Computed values

DD-PBE0 on HSE06 geometries predicts that a W_{Al} center in wurtzite AlN (#186) (charge -1, spin 2, about Cs symmetry, nucleus: Al with 4 N at 1.85 to 1.90 Å, 3.17 Å from the atom with the most spin, mean of 2 alike) (remark: sensitive to the k-mesh; the sign means little, as η is near 1) has a ²⁷Al quadrupolar coupling constant of 3.29 MHz.